At the DFT (PBEsol) level, La$_\text{Ca}$ in infinite-layer CaCuO$_{2}$ (1/8 substitution) shows an average DOS within approximately ±0.4 eV of the Fermi level of 0.163 states/eV per atom.